Computed values

amorphous InGaZnO4 generated with a cooling rate of 270 K/ps, Ga atom (bonded to 4 O; 3.96 Å from the defect) at an O vacancy (charge 0; the missing O was bonded to 1 In, 2 Ga and 1 Zn; nearest metals In at 1.2 Å, Ga at 1.7 Å, Ga at 2.3 Å, Zn at 2.6 Å and In at 3.6 Å) by LAK on r2SCAN geometries (remark: such values missed their lab check; a learned potential made the glass) -> quadrupole coupling C_Q of ⁷¹Ga 12.6 MHz